Computed values

Within DFT-r2SCAN, a Ti substitutional on Zr (TiZr) (13-fold site) in Zr₅Ru (space group C2/m, #12) (1/30 substitution) is found to have a substitutional energy of 0.24 eV.

Within PET-OMat-S (machine-learned potential), IrCu (space group P4/nmm, #129) (remark: without LO-TO splitting) is found to have a highest-frequency Γ mode without LO–TO splitting of 234 cm⁻¹.

Within PET-OMat-S (machine-learned potential), a (110)-oriented Ta₃NbC surface (space group C2/m, #12) (12.5 Å thin film) is found to have a specific surface energy of 2.84 J m⁻².

Within DFT-HSE06, As substituting for S (site 2 of 2) in Tl3BS3 (space group P21/m) (1 in 12) is found to have a calculated widest gap in the density of states around EF of 0.861 eV and a calculated HOMO-LUMO gap of 0.000 eV.

Within LAK, a P substitutional on N (PN) (next to 2 Al and 4 Y) in Y₃Sc₂AlN₆ (space group Cm, #8) (16.7% P substitution) is found to have a calculated HOMO-LUMO gap of 0.000 eV.

Within DFT-HSE06, Pd₇CuAu (space group Cm, #8) is found to have an electronic density of states near the Fermi level (within about 0.4 eV) of 0.763 states/eV per atom.

Within DFT-r2SCAN, Al3VO6 (space group Cm) (remark: doubtful: the cell and its end members may not have kept one structure) is found to have an enthalpy of mixing ΔH_mix from the C2/m end members Al₂O₃ and V₂O₃ of 17.22 meV/atom.

Ni4Pd2InSn (space group Amm2) was studied in DFT-r2SCAN, where its formation energy equals -0.19 eV/atom.